According to PBEsol, a neutral Ti vacancy in TiMo [Cmmm] (32-atom cell, Ti-rich) has an E_f of 2.84 eV.
At the LDA level, the (0001) LiZn3 surface [#194] (6.6-Å-thick slab) shows a density of states within about 0.2 eV of the Fermi energy of 0.376 states/eV per atom.
At the PET-OMat-S (machine-learned potential) level, a neutral Sn vacancy in Heusler TiFe2Sn [Fm-3m] (32-atom cell, from the pure elements) shows an E_f of 5.12 eV.
At the HSE06 level, the (11-20) 2H-ScCuO2 surface [#194] (4.9-Å-thick slab) shows a calculated VBM–CBM gap of 3.18 eV. In the lab, bulk ScCuO2 (phase not stated) shows an optical gap of 3.3 eV.
According to PBE, the (11-20) PdAu surface [#166] (7.2-Å-thick slab) has a surface formation energy of 1.27 J m⁻².
According to PBEsol, a slab model of the (110) surface of NaBi (slab thickness ca. 12 Å, Miller indices {100} in the underlying cubic lattice, Cd substitution at the outermost Na positions) has a nearest-neighbor distance averaged over all atoms of 3.348 angstrom, a distance between the outermost atomic planes of 9.568 angstrom and a d_NN between a substituted site and the rest of the film of 3.326 angstrom.
At the PBE level, MoRuP [#189] shows a density of states within about 0.2 eV of the Fermi energy of 0.971 states/eV per atom.
At the HSE06 level, the (010) Lu2YN3 surface [#71] (4.8-Å-thick slab) shows a calculated minimum direct energy gap of 1.605 eV.
According to r2SCAN, GaAlIn3Sb5 [Cm] has an average distance d_avg from Al to the 4 nearest atoms of 2.691 angstrom and an average distance d_avg from In to the 4 nearest atoms of 2.827 angstrom.
At the PBEsol level, TiMoN [#156] shows a unit-cell parameter a of 2.993 angstrom, a c-axis lattice parameter of 4.626 angstrom, a crystal density of 7.303 g/cc, a nearest-neighbor distance averaged over all atoms of 2.066 angstrom and a minimum distance between any two atoms of 2.051 angstrom.
According to PBE, the (001) surface of Cu2Sb [P4/nmm] (12.3 Å film) has a nearest-neighbor distance averaged over all atoms of 2.615 angstrom, a geometric slab thickness excluding atomic radii of 10.12 angstrom and a minimum distance between any two atoms of 2.529 angstrom.
According to PBE+D3(BJ), V substituting for Ti in TiAsCl [P3m1] (under -1% of biaxial strain in the (0001) plane, 1 in 9) (remark: doubtful: the moment doesn't fit the electron count, so bands are partly filled on this k-mesh) has a net magnetic moment of the simulation cell (spin only) of 0.546 μB and a maximum site-projected spin moment of 0.391 μB.
According to LDA, the (100) RuCuAl4 surface [#97] (5.9-Å-thick slab) has a calculated VBM–CBM gap of 0.00 eV.
At the rev-vdW-DF2 level, a substitutional antimony impurity at the zirconium site in ZrWSe2Te2 [#156] (1/4 substitution) shows an energy of substitution of 3.29 eV.
At the WC level, the (010) facet of indium(III) antimonide (InSb) [#59] (12.2-Å-thick slab) shows a density of states within about 0.2 eV of the Fermi energy of 0.569 states/eV per atom.
According to PET-MAD-S 1.6 (machine-learned potential), a neutral Cu vacancy (14-fold site) in NiCu3Al4 [Pmmm] (32-atom cell, from the pure elements) has an E_f of 0.18 eV.